{"compound": "Hf3S6Se4Zr2", "space_group": "P3m1", "system": "La_Zr center (next to 6 S), on 1 of 6 sublattice sites", "method": "rVV10", "substitution energy E_sub [eV]": 0.65}